First-principles data

[PBEsol] ScAl₂BN₄ (Pm, #6) (remark: doubtful: the cell and its end members may not have kept one structure): ΔH_mix relative to ScAl₃N₄ (Pm) and ScB₃N₄ (Pm) = 154.1 meV/atom